Relaxed structures from a DFT study of HNMe2 adsorbed on fluorinated MgO(111), with 13.1 bridging F per nm²

They can include metastable forms and reference structures, such as a clean host or a free molecule. Learned potentials proposed many of the starting structures, and made any amorphous part.

A slab (C2F24H7Mg36NO24), relaxed in r2SCAN+rVV10 with the first 24 atoms held:
94
Lattice="10.2758 0 0 -5.1379 8.8991 0 0 0 28" pbc="T T F"
F 3.424 0.003 5
F 8.561 0.003 5
F 0.855 1.486 5
F 5.992 1.486 5
F -1.715 2.969 5
F 3.424 2.969 5
F 0.855 4.452 5
F 5.992 4.452 5
F -1.714 5.936 5
F 3.424 5.936 5
F -4.283 7.419 5
F 0.855 7.419 5
Mg -0.002 0.003 5.961
Mg 5.136 0.003 5.961
Mg 2.567 1.486 5.961
Mg 7.705 1.486 5.961
Mg -0.002 2.969 5.961
Mg 5.136 2.969 5.961
Mg -2.571 4.452 5.961
Mg 2.567 4.452 5.961
Mg -0.002 5.936 5.961
Mg 5.136 5.936 5.961
Mg -2.571 7.419 5.961
Mg 2.567 7.419 5.961
O 1.711 0.002 7.178
O 6.849 0.003 7.176
O -0.859 1.487 7.175
O 4.279 1.485 7.175
O 1.711 2.969 7.176
O 6.849 2.97 7.178
O -0.859 4.452 7.177
O 4.28 4.453 7.178
O -3.427 5.936 7.18
O 1.712 5.936 7.174
O -0.859 7.419 7.178
O 4.28 7.418 7.178
Mg 3.422 0.002 8.386
Mg 8.562 0.004 8.384
Mg 0.853 1.486 8.384
Mg 5.991 1.487 8.384
Mg -1.716 2.971 8.386
Mg 3.425 2.968 8.384
Mg 0.854 4.454 8.384
Mg 5.996 4.458 8.399
Mg -1.722 5.935 8.399
Mg 3.425 5.936 8.386
Mg -4.28 7.413 8.399
Mg 0.855 7.417 8.384
O -0.005 0.009 9.593
O 5.137 0.004 9.598
O 2.567 1.487 9.598
O 7.705 1.485 9.598
O -0.001 2.969 9.598
O 5.132 2.963 9.592
O -2.571 4.451 9.61
O 2.566 4.452 9.598
O 0.005 5.936 9.592
O 5.136 5.937 9.612
O -2.572 7.42 9.612
O 2.566 7.419 9.598
Mg 1.712 0.01 10.803
Mg 6.848 0.003 10.809
Mg -0.858 1.485 10.812
Mg 4.28 1.488 10.812
Mg 1.711 2.97 10.809
Mg 6.85 2.963 10.806
Mg -0.854 4.447 10.806
Mg 4.273 4.451 10.803
Mg 1.709 5.936 10.812
Mg -0.853 7.424 10.803
Mg 4.273 7.421 10.804
Mg -3.427 5.936 10.912
F 3.424 0.004 11.78
F 8.558 0.004 11.776
F 0.855 1.49 11.776
F 5.992 1.482 11.777
F -1.713 2.967 11.78
F 3.42 2.968 11.777
F 5.967 4.41 11.763
F 0.858 4.45 11.777
F -1.665 5.936 11.761
F 3.422 5.936 11.78
F 0.857 7.421 11.777
F -4.311 7.466 11.773
N -3.424 5.958 14.161
H 6.316 6.809 14.29
H -1.624 7.017 14.321
H 5.123 4.792 14.352
H 6.642 3.91 14.499
H -1.483 5.267 14.489
C -2.102 6.131 14.742
C 6.134 4.843 14.757
H -2.113 6.227 15.84
H 6.069 4.897 15.856

A slab (C2F24H7Mg36NO24), relaxed in r2SCAN+rVV10 with the first 24 atoms held:
94
Lattice="10.2758 0 0 -5.1379 8.8991 0 0 0 28" pbc="T T F"
F 3.424 0.003 5
F 8.561 0.003 5
F 0.855 1.486 5
F 5.992 1.486 5
F -1.715 2.969 5
F 3.424 2.969 5
F 0.855 4.452 5
F 5.992 4.452 5
F -1.714 5.936 5
F 3.424 5.936 5
F -4.283 7.419 5
F 0.855 7.419 5
Mg -0.002 0.003 5.961
Mg 5.136 0.003 5.961
Mg 2.567 1.486 5.961
Mg 7.705 1.486 5.961
Mg -0.002 2.969 5.961
Mg 5.136 2.969 5.961
Mg -2.571 4.452 5.961
Mg 2.567 4.452 5.961
Mg -0.002 5.936 5.961
Mg 5.136 5.936 5.961
Mg -2.571 7.419 5.961
Mg 2.567 7.419 5.961
O 1.71 0.002 7.173
O 6.848 0.004 7.173
O -0.858 1.486 7.175
O 4.28 1.487 7.178
O 1.712 2.97 7.178
O 6.847 2.969 7.178
O -0.857 4.452 7.173
O 4.28 4.452 7.182
O 1.712 5.934 7.178
O 6.847 5.935 7.178
O -0.858 7.419 7.175
O 4.28 7.417 7.178
Mg 3.422 0.004 8.381
Mg 8.56 0.002 8.381
Mg 0.856 1.485 8.381
Mg 5.991 1.488 8.386
Mg -1.714 2.971 8.382
Mg 3.429 2.978 8.405
Mg 0.857 4.452 8.385
Mg 5.982 4.452 8.405
Mg -1.714 5.934 8.382
Mg 3.429 5.926 8.405
Mg 0.856 7.42 8.381
Mg 5.991 7.417 8.386
O -0.002 0.004 9.595
O 5.136 0.001 9.595
O 2.563 1.478 9.589
O 7.707 1.485 9.596
O -0.003 2.969 9.596
O 5.136 2.969 9.619
O -2.562 4.452 9.589
O 2.566 4.452 9.618
O -0.004 5.936 9.596
O 5.136 5.936 9.619
O -2.569 7.42 9.596
O 2.563 7.426 9.589
Mg 1.712 0.005 10.809
Mg 6.85 0 10.809
Mg -0.858 1.485 10.806
Mg 4.282 1.476 10.799
Mg 1.7 2.966 10.798
Mg 6.857 2.962 10.8
Mg -0.861 4.452 10.81
Mg -3.419 5.943 10.8
Mg 1.7 5.939 10.798
Mg -0.858 7.419 10.806
Mg 4.282 7.428 10.799
Mg 4.282 4.452 10.966
F 8.562 0.007 11.776
F 0.849 1.484 11.774
F 5.995 1.482 11.776
F 3.383 2.905 11.769
F -1.709 2.965 11.776
F 0.852 4.452 11.78
F 6.071 4.452 11.768
F -1.709 5.939 11.776
F 3.383 6 11.769
F -4.281 7.423 11.776
F 0.849 7.421 11.774
F -1.714 8.897 11.776
N 4.287 4.452 13.968
H 4.372 2.366 14.139
H 4.376 6.538 14.139
H 5.933 3.19 14.187
H 3.295 4.452 14.178
H 5.935 5.711 14.19
C 4.892 3.246 14.515
C 4.894 5.656 14.517
H 4.886 3.214 15.616
H 4.886 5.688 15.617

A slab (C2F24H7Mg36NO24), relaxed in r2SCAN+rVV10 with the first 24 atoms held:
94
Lattice="10.2758 0 0 -5.1379 8.8991 0 0 0 28" pbc="T T F"
F 3.424 0.003 5
F 8.561 0.003 5
F 0.855 1.486 5
F 5.992 1.486 5
F -1.715 2.969 5
F 3.424 2.969 5
F 0.855 4.452 5
F 5.992 4.452 5
F -1.714 5.936 5
F 3.424 5.936 5
F -4.283 7.419 5
F 0.855 7.419 5
Mg -0.002 0.003 5.961
Mg 5.136 0.003 5.961
Mg 2.567 1.486 5.961
Mg 7.705 1.486 5.961
Mg -0.002 2.969 5.961
Mg 5.136 2.969 5.961
Mg -2.571 4.452 5.961
Mg 2.567 4.452 5.961
Mg -0.002 5.936 5.961
Mg 5.136 5.936 5.961
Mg -2.571 7.419 5.961
Mg 2.567 7.419 5.961
O 1.711 0.004 7.178
O 6.849 0.003 7.176
O -0.858 1.486 7.177
O 4.279 1.486 7.178
O 1.711 2.968 7.178
O 6.849 2.969 7.176
O -0.858 4.452 7.176
O 4.28 4.452 7.177
O -3.427 5.935 7.176
O 1.711 5.936 7.176
O -0.858 7.419 7.177
O 4.28 7.419 7.176
Mg 3.423 0.004 8.393
Mg 8.561 0.002 8.386
Mg 0.856 1.486 8.393
Mg 5.99 1.486 8.39
Mg -1.715 2.97 8.386
Mg 3.423 2.968 8.393
Mg 0.855 4.451 8.389
Mg 5.993 4.452 8.386
Mg -1.715 5.935 8.386
Mg 3.423 5.936 8.386
Mg -4.282 7.421 8.389
Mg 0.855 7.419 8.386
O 5.139 0.003 9.6
O 10.272 0.001 9.599
O 2.567 1.486 9.61
O 7.703 1.486 9.599
O -0.004 2.971 9.598
O 5.138 2.969 9.6
O -2.571 4.452 9.599
O 2.566 4.455 9.599
O -0.001 5.934 9.598
O 5.137 5.937 9.598
O -2.572 7.416 9.599
O 2.567 7.419 9.599
Mg 1.713 0.006 10.832
Mg 6.846 0.002 10.813
Mg 4.274 1.486 10.837
Mg 9.408 1.486 10.804
Mg 1.713 2.966 10.832
Mg 6.846 2.97 10.813
Mg -0.858 4.45 10.812
Mg 4.284 4.46 10.806
Mg -3.425 5.937 10.812
Mg 1.713 5.934 10.812
Mg -0.854 7.411 10.806
Mg 4.28 7.421 10.812
F 8.559 0.003 11.778
F 0.825 1.486 11.764
F 5.995 1.486 11.784
F 3.437 2.996 11.766
F 8.558 2.969 11.778
F 0.852 4.456 11.78
F 5.995 4.456 11.777
F -1.713 5.932 11.778
F 3.425 5.939 11.778
F 0.857 7.415 11.777
F 5.99 7.416 11.781
F -1.701 8.875 11.766
H 0.828 0.241 14.181
H 0.832 2.743 14.179
N 2.494 1.489 14.263
H 2.377 3.574 14.378
H -2.769 8.303 14.375
H 3.433 1.487 14.641
C 1.8 0.283 14.68
C 1.803 2.696 14.679
H 1.617 0.224 15.765
H 1.619 2.754 15.765
